Within rev-vdW-DF2 on r²SCAN+rVV10 geometries, single Hf adatom on a free-standing pristine 1H-WSe2 monolayer (remark: not checked against measurements; the highest hop lies on one face, not in the crossing; assumes that the spin changes freely; a lower state that displaces an atom of the sheet isn't counted) is found to have an energy barrier for passing through the monolayer from its lowest-energy site of 1.11 eV. Within PBE0-D3(BJ)//ωB97X-D3(BJ), the gas-phase dissociative ionization e⁻ + GaMe(NH2)2 → GaMe(NH2)⁺ + NH2 + 2 e⁻ (remark: not checked against measurements) is found to have a thermodynamic threshold energy at 0 K of 10.01 eV. Within r²SCAN+rVV10, benzotriazole adsorbed on bare cubic TaN(100), distorted (coverage 0.65 per nm², intact) (remark: this method missed its lab check; the thin slab distorts; the surface is metastable, as it has a lower form) is found to have an adsorption energy (negative if bound) of -2.67 eV. Within LAK on r²SCAN geometries, an O atom (bonded to 4 In; 3.97 Å from the defect) at interstitial H (charge -1; as a hydroxyl; nearest metals Zn at 2.4 Å, In at 2.6 Å, In at 2.8 Å, In at 2.9 Å and In at 3.1 Å) in a-InGaZnO (In:Ga:Zn = 5:1:6) (remark: such values missed their lab check; a learned potential made the glass; metals trap two of the electrons, and in HSE06 such forms are almost never as stable as charge +1; includes a lasting rearrangement of the glass) is found to have a ¹⁷O quadrupolar coupling constant C_Q of 1.88 MHz. a metal-ferroelectric-metal stack of (001)-oriented P4mm BaTiO3 and Ag(001) electrodes at zero bias (17 cation planes thick, ending in TiO2, fcc Ag strained to fit the film, abrupt single-domain model) was studied in r²SCAN+rVV10 (remark: this method missed its lab check; sensitive to the k-mesh; sensitive to spin; carriers spilled into the film in r2SCAN+rVV10, so barriers and fields reflect a pinned band edge, not the interface; includes any change in the interface's bonding), where its n-type Schottky barrier for P away from the electrode relative to P toward it equals 0.05 eV, its switching-induced shift of the electron injection barrier, extrapolated to a thick film (P away from minus toward the electrode) equals 0.09 eV and its effective screening length λ_eff equals 0.012 Å. Within r²SCAN+rVV10, the reaction Al-O + NH3 → Al-NH2 + H-O of one molecule with one Al-O bond in amorphous Zr2Al2O7 (at one 1.83 Å bond picked for a low transition state, with the attacked Al bonded to 5 O, and the leaving O to 2 Al and 1 Zr at angles of 111° and 127° to the bond, at the transition state) (remark: a learned potential made the glass; other bonds change too; the attacked bond doesn't fully break) is found to have a QTAIM charge of the attacked Al center of 2.50 e, a Bader charge on the leaving O atom of -1.51 e, a Bader effective charge of the N atom originating from the molecule of -1.56 e and a Bader charge on the transferred H atom of 0.60 e. Within PBEsol, Al0.75Sc0.25N:Be (rock salt, 18.8 cation% Be, 6.25% of N sites vacant for charge compensation) (stress-free, one quasi-random Al27Sc12Be9N45 cell) (remark: the same calculation in r2SCAN+rVV10 missed its lab check) is found to have an energy difference from the wurtzite phase, E − E_wurtzite of 48.7 meV per formula unit. Within PBEsol on HSE06 geometries, B in an interstitial position in diamond cubic elemental silicon (charge 0, spin 1/2, about Cs symmetry, nucleus: Si with 4 Si at 2.33 to 2.36 Å, 3.26 Å from the atom with the most spin) (remark: this charge is never the stable one; the isotropic part lacks core polarization) is found to have a Si-29 contact hyperfine constant of -59.8 MHz and an axial spin-dipolar term b of the ²⁹Si A-tensor (A∥ = a_iso + 2b) of -13.5 MHz. solid Ir(C5Me5)(cod) (molecular crystal, space group P21/c, 4 formula units per primitive cell, hypothetical packing copied from the Co analogue) was studied in rev-vdW-DF2, where its volumetric mass density equals 1.870 g/cm3 and its lattice constant along the unique axis equals 9.414 Å. gaseous SbCl (name: antimony monochloride) was studied in binary-encounter-Bethe (BEB) theory on Hartree-Fock orbitals with an ωB97M-V threshold (remark: not checked against measurements), where its total electron-impact ionization cross section Q_ion(10 eV) equals 0.514 Å², its total electron-impact ionization cross section Q_ion(12 eV) equals 1.13 Å², its total electron-impact ionization cross section Q_ion(15 eV) equals 2.51 Å², its total electron-impact ionization cross section Q_ion(20 eV) equals 4.56 Å², its total electron-impact ionization cross section Q_ion(30 eV) equals 6.89 Å² and its total electron-impact ionization cross section Q_ion(50 eV) equals 8.20 Å². An O atom (bonded to 3 In and 1 Zn; 2.82 Å from the defect) at an O vacancy holding one H (charge -1; as H on metal; the missing O was bonded to 1 In and 2 Ga; nearest metals Zn at 1.7 Å, In at 1.8 Å, In at 2.3 Å, In at 2.4 Å and Ga at 3.5 Å) in a-InGaZnO (In:Ga:Zn = 4:1:1) was studied in HSE06 on r²SCAN geometries (remark: such values missed their lab check; a learned potential made the glass; metals trap two of the electrons, and in HSE06 such forms are almost never as stable as charge +1), where its ¹⁷O quadrupolar coupling constant C_Q equals 4.12 MHz. a single Au adatom on Au(111) under 1.5% biaxial compressive strain was studied in transition-state theory on PBEsol with r²SCAN+rVV10's prefactor (remark: not checked against measurements; only a scale, as the barrier is under 3 kT), where its rate constant k_hop(250 °C) per path, easiest direction equals 9.7e+10 s⁻¹ and its rate constant k_hop(400 °C) per path, easiest direction equals 1.7e+11 s⁻¹.